Computed values

Within PBEsol ΔSCF on r²SCAN+rVV10 geometries, a surface Mo atom (bonded to O and 10 Mo, and to C and Zn of the adsorbate; 1.0 Å below the adsorbate-free surface's top heavy atom) beside intact adsorbed ZnEt2 on Mo(110)-(2×1) with 0.5 ML of O in threefold hollow sites (coverage 0.89 per nm²) (remark: its lab check passed, but had no case like this; at best metastable, as a reacted form is lower) is found to have a core-level Mo 3d5/2 binding energy (from the Fermi level, calibrated to one measured line) of 228.14 eV and a core-level Mo 3d5/2 binding-energy shift (relative to the substrate's own line) of 0.24 eV.